Computed values

| crystal | space group | case | theory | remark | ΔE relative to the Cc configuration [meV per atom] |
|---|---|---|---|---|---|
| SnSi2Ge3 | Cm | Cm order | rSCAN | doubtful: it includes the strain energy of another functional's geometry | 18.56 |